Computed values

rutile-type TiO2, (101) film strained 50% of the way to the lattice of RhO2, space group P21/c, the ideal rutile cell's axes; DFT (LDA) (remark: not checked against measurements); a-axis lattice constant: 4.562 angstrom; unit-cell dimension b: 4.490 angstrom; c-axis lattice constant: 2.925 angstrom; formula-unit volume: 29.96 Å³; max. cell-angle deviation from 90°: 0.6 degrees
Cu [Fm-3m], interstitial Cu at the 1/2⟨110⟩ edge dislocation, Burgers vector 1/2⟨110⟩, line along ⟨112⟩, glide plane (111), one defect per 8.7 Å of line; RPBE on PBEsol geometries (remark: the same calculation in r2SCAN missed its lab check; may not be converged with the cell's size); binding energy to the dislocation (positive = attractive): 1.60 eV
decomposition of adsorbed SiCl3F to adsorbed SiCl2F and adsorbed Cl on the silicon-terminated (10-11) face of hexagonal MoSi2; RPBE//rev-vdW-DF2; ETS − E(gas-phase reactant): 1.23 eV
diamond cubic Si [Fd-3m], pair made of selenium on a lattice site and selenium on a lattice site, net spin 1 μB at charge +1 and 0 μB at charge 0; hybrid DFT (HSE06) (remark: depends on the cell's size); (+/0) donor level above the valence band: 1.00 eV; (+/0) donor level below the conduction band: 0.14 eV
regular network O atom close to the interface of amorphous HfO2 on amorphous In3GaZn2O8, 1.1 Å into the amorphous HfO2 from interface 1, total charge +1, reaction: O-H → H on another O, sought towards the channel's middle; DFT (r2SCAN) (remark: one path at one site in one model; an end point may not be fully relaxed; only H's modes are counted; not checked against measurements); zero-point energy contribution to the forward reaction barrier for hydrogen (¹H): -0.133 eV; zero-point correction to the forward migration or reaction barrier for ²H: -0.094 eV; ΔE_ZPE,rev (H): -0.128 eV; zero-point energy correction to the reverse barrier for deuterium: -0.091 eV; reaction ZPE change, products minus reactants, with ¹H: -0.005 eV; change in reaction energy due to zero-point energy, deuterated: -0.003 eV
bare Cu2O(111), ordered monolayer of the sulfonic acid C10H5F17O3S (R-SO3H → RSO3* + H*, R = 1H,1H,2H,2H-perfluorodecyl, H* on a surface anion), 1.61 molecules per nm², 1 per cell; rev-vdW-DF2 (remark: this kind of calculation missed its lab check; such changes were mostly too negative; a non-stoichiometric surface may be more stable; includes a rearrangement of the surface); surface-dipole contribution to the work function change on coating (vacuum-level step, no band bending): 0.19 eV
gaseous HfCp2Me2, name: bis(cyclopentadienyl)dimethylhafnium; ωB97M-V without VV10//ωB97X-D3(BJ) (remark: not checked against measurements); average static electronic dipole polarizability: 24.6 Å³
the gas-phase dissociative electron attachment e⁻ + SnFCl → SnF + Cl⁻; ωB97M-V//ωB97X-D3(BJ) (remark: not checked against measurements); thermodynamic threshold (T = 0 K): 0.44 eV